{"compound": "Hf4NiSi", "space_group": "No. 97", "method": "DFT-r2SCAN", "a [Å]": 6.416, "cell length c [Å]": 5.319}
{"compound": "NaLiTe", "space_group": "Pnma", "system": "(010) surface, 4.6 Å film", "method": "GAM", "E_surf [J m⁻²]": 0.29}
{"compound": "NbCoAl5", "space_group": "No. 123", "system": "neutral cobalt-on-aluminum antisite (11-fold site), 28-atom simulation cell, with respect to the elemental phases", "method": "PET-OMat-S (machine-learned potential)", "formation energy E_f [eV]": 0.15}
{"compound": "Tl2ZrBr6", "space_group": "No. 148", "method": "rVV10", "formation energy from the elements [eV per atom]": -1.47}
{"compound": "Sr4PbS5", "space_group": "No. 87", "system": "(110) facet, film 6.7 angstroms in thickness", "method": "DFT-HSE06", "calculated lowest direct band-gap energy E_dir [eV]": 3.112}
{"compound": "Sc3SnO", "space_group": "No. 127", "method": "r2SCAN+rVV10", "D(E) averaged from about 0.2 eV below to about 0.2 eV above E_F [states/eV per atom]": 0.691}
{"compound": "In5N2P2Sb", "space_group": "No. 119", "system": "(100) facet, film 7.8 angstroms in thickness", "method": "DFT-r2SCAN", "D(E) averaged from about 0.2 eV below to about 0.2 eV above E_F [states/eV per atom]": 0.109}
{"compound": "Cu4O3", "space_group": "No. 141", "system": "cadmium substitutional on copper (4-fold site), on 1 of 16 sublattice sites", "method": "SevenNet-l3i5 (machine-learned potential)", "substitution energy [eV]": -0.50}
{"compound": "V2TiO5", "space_group": "No. 63", "system": "(001) facet, film 14.6 angstroms in thickness", "method": "DFT-r2SCAN", "E_surf [J m⁻²]": 1.19}
{"compound": "Mo4MgAl19", "space_group": "P1", "system": "middle pair", "method": "HSE03", "remark": "doubtful: it includes the strain energy of another functional's geometry", "pair interaction energy E_int (negative values indicate attraction) [eV]": 0.193}
{"compound": "RhNiCuGa", "system": "(110) thin film, approx. thickness 8 Å, Mn instead of the outermost Cu", "method": "DFT-r2SCAN", "remark": "doubtful", "D(E) averaged from about 0.2 eV below to about 0.2 eV above E_F [states/eV per atom]": 0.512, "spin polarization near the Fermi level [%]": -25.99}
{"compound": "Cs2ZrO3", "space_group": "Cmcm", "system": "neutral Zr vacancy, 36-atom cell", "method": "DD-RSH-CAM", "remark": "doubtful", "calculated largest energy gap near the Fermi level [eV]": 1.929, "calculated HOMO-LUMO energy gap ΔE_HL [eV]": 1.929}
{"compound": "YIn2Sc3Pd6", "space_group": "No. 71", "method": "PET-MAD-S 1.6 (machine-learned potential)", "Debye temperature Θ_D from the average sound velocity [K]": 250.7}
{"compound": "Ti2IrAl3", "space_group": "No. 194", "system": "silver substitutional on iridium, on 1 of 6 sublattice sites", "method": "DFT-PBEsol", "substitution energy [eV]": 1.87}
{"compound": "BaY2O4", "space_group": "No. 227", "method": "AK13", "average electron effective mass [m0]": 0.91}
{"compound": "Hf4NiAl", "space_group": "No. 124", "system": "(101) facet, film 6.1 angstroms in thickness", "method": "DFT (LDA)", "D(E) averaged from about 0.2 eV below to about 0.2 eV above E_F [states/eV per atom]": 1.242}